{"compound": "CdPb₃SSe₃", "space_group": "Immm, no. 71", "system": "Imm2 ordering, 42% unlike pairs", "method": "MS2", "remark": "doubtful: the gap is so narrow that the bands may be inverted", "hole mass (harmonic mean over directions) [m_e]": 0.103}
{"compound": "GaIn3N2Sb2", "space_group": "Pm", "system": "+2.4% uniaxial strain along [001]", "method": "DFT (r2SCAN)", "volume [Å³/atom]": 21.6}
{"compound": "Cr₃Mo₃Ge₂", "space_group": "R32, no. 155", "method": "DFT (r2SCAN)", "formation energy [eV/atom]": 0.00}
{"compound": "SrGeH₆", "space_group": "Fm3̄m, no. 225", "method": "PBEsol+D3(BJ)-ATM", "bulk modulus [GPa]": 29}